crystal  space group  case  method  result
LiPd₂Be₁₅ (101̄0) surface  P6̄m2  -  DFT-r2SCAN  surface energy per unit area 2.14 J/m2
V₂P₂O₇  C2/c  -  DFT-r2SCAN  max. atomic moment 2.24 μB; saturation magnetization 0.00 T; energy change from FM to the most stable non-FM ordering -37 meV per magnetic atom
AgMgBeAlTe₄  I4̄  -  r2SCAN+rVV10  volumetric mass density 4.90 g/cm^3; decomposition energy (negative if stable) 18 meV per atom; cohesive energy E_c 3.38 eV atom⁻¹
GaAl2BO6  Pna21  gap: G0W0  r2SCAN with the gap of G0W0@r2SCAN, with independent particles  largest principal static electronic refractive index n(0) 1.70; single-oscillator energy E_0 15.8 eV
CaBiSbO₆  P312  -  DFT-r2SCAN  net magnetization 0.00 μB per atom
WMo₃Re₄  C2  -  DFT-r2SCAN  shear modulus G 134 GPa; modulus of elasticity in tension 354 GPa
Ta₇Sb  F4₁32  -  DFT-r2SCAN  volumetric mass density 15.66 g/cm^3; decomposition energy (negative if stable) -23 meV per atom; cohesive energy E_c 7.41 eV atom⁻¹; DOS at E_F 0.97 per eV per atom
Cd₄SeS₃  I4̄2m  -  DFT-HSE06  computed energy gap 1.91 eV
ScHfIrPtSb₂  R3m  -  r2SCAN+rVV10  formation energy per atom -1.15 eV atom⁻¹
CsLi₂Tl₂ScF₈  P3̄m1  -  DFT-r2SCAN  shear modulus G 15 GPa; modulus of elasticity in tension 41 GPa
BeGaNS  P3m1  -  DFT-r2SCAN  formation energy per atom -0.89 eV atom⁻¹
FeCo₄Ni₃  I4/mmm  -  DFT-r2SCAN  volumetric mass density 8.98 g/cm^3; decomposition energy (negative if stable) 51 meV per atom; cohesive energy E_c 4.71 eV atom⁻¹; DOS at E_F 0.72 per eV per atom
Ca₄LaIr  I4/m  -  DFT-r2SCAN  formation energy per atom -0.29 eV atom⁻¹
MgCrVF₆  Pmn2₁  -  DFT-r2SCAN  average volume per atom 12.2 Å³/atom
RbSc2NbO6  R-3  -  PBE0  net magnetization 0.00 μB per atom
Y₃InTe₆  Cmc2₁  temperature: 900, bands: hse06, carriers: holes, doping: 19  r2SCAN's bands fitted to HSE06's (with spin-orbit coupling)  E_g of the adopted band structure in HSE06 with spin-orbit interaction 1.23 eV